Computed values

When Al₄Te₂SeS [P3m1] is calculated with CHGNet 0.3.0+D3(BJ) (machine-learned potential), the atomic volume is 25.3 Å^3/atom.

We ran PBE+D3(BJ) on CdPTe3 [C2/m] (+3.6% biaxial strain in the (001) plane, other dimensions held) (remark: doubtful) and found that its hole effective mass (harmonic mean over directions) is 0.473 mₑ.

We ran r²SCAN on a 2D sheet of WS₂ and found that its conduction band minimum below the vacuum level is 4.03 eV.

When PbFe₂SnO₆ [P4/mmm] is calculated with GGA-PBE, the mass density is 7.699 g/cm³, the average distance from each atom to its closest neighbor is 2.081 angstrom, the length of lattice vector a is 3.866 angstrom, the unit-cell parameter c is 7.699 angstrom and the mean distance d_avg of the 6 nearest atoms from the Fe site is 1.931 angstrom.